Calculated properties

5-fold site of α-AlF₃(01-12), ligand transfer F* + AlCl3 → Cl* + AlFCl2, which hands Cl to a top Al atom (originally bonded to 5 F), 1.92 nm² cell
functional: r2SCAN+rVV10
remark: the ligand ends on another atom
Cl-Al distance in the product between the atoms that were meant to bond: 3.81 Å